Computed values

hydroxylated α-cristobalite SiO<sub>2</sub>(101) (single silanols, 4.9 OH/nm²), reaction O-Al(iBu)2* + H → O-Al(iBu)* + isobutane (ligand's removal by a hydrogen atom; following O-H* + Al(iBu)3 → O-Al(iBu)2* + isobutane; the grafted Al is bonded to one O and one OH of the surface), cell area 1.63 nm² by transition-state theory on rev-vdW-DF2//r²SCAN+rVV10 (remark: not checked against measurements; a lower path may exist) => log10 of the barrier-crossing rate in s⁻¹ per vacant site from the gas phase at 100 °C and 1 Torr -2.5, log10 of the barrier-crossing rate in s⁻¹ per vacant site from the gas phase at 200 °C and 1 Torr -1.0, log10 of the barrier-crossing rate in s⁻¹ per vacant site from the gas phase at 300 °C and 1 Torr 0.0, log10 of the barrier-crossing rate in s⁻¹ per vacant site from the gas phase at 400 °C and 1 Torr 0.6, decadic logarithm of the unimolecular rate constant (s⁻¹) for reaction of the adsorbed complex at 100 °C 3.3